Calculated properties

## tetragonal Rb2PaI5Cl (#107)
r²SCAN+rVV10 results
atomic volume: 43 Å³/atom

## orthorhombic Rb2NiWS4 (#70)
r²SCAN+rVV10 results
4p-projected electron count per Rb site in the occupied bands: 6.0
centroid of the occupied Rb 4p PDOS (E_VBM = 0): -11.54 eV
3d-projected electron count per Ni site in the occupied bands: 8.8
centroid of the occupied Ni 3d PDOS (E_VBM = 0): -1.41 eV
5d-projected electron count per W site in the occupied bands: 4.8
3p-projected electron count per S site in the occupied bands: 4.7

## orthorhombic Ba(BF4)F (#38)
r²SCAN+SOC results
spin splitting of the valence band: 71 meV
conduction-band spin splitting: 0.00 meV

## rhombohedral MnAu12Al6 (#148)
r2SCAN results
density of electronic states at εF: 0.31 per eV per atom

## trigonal TlMgPuCl6 (#163)
r²SCAN+rVV10 results
Mg–Cl nearest-neighbor distance: 2.51 angstrom
Pu–Cl nearest-neighbor distance: 2.73 angstrom
Tl–Cl nearest-neighbor distance: 3.15 angstrom

## monoclinic Sc6Bi3As2Te (#12)
r2SCAN results
5p-projected electron count per Te site in the occupied bands: 4.7
DOS-weighted average of E − EF over occupied Te 5p states: -4.32 eV

## orthorhombic CeIrAl (#62)
r2SCAN results
orbital-resolved DOS at EF for Ce 5d (eV⁻¹ per Ce atom): 0.31
orbital-resolved DOS at EF for Ce 4f (eV⁻¹ per Ce atom): 2.04
orbital-resolved DOS at EF for Ir 5d (eV⁻¹ per Ir atom): 0.15
orbital-resolved DOS at EF for Al 3p (eV⁻¹ per Al atom): 0.26

## cubic InCr4Se8 (#216)
HSE06 results
calculated Eg (one spin channel): 1.17 eV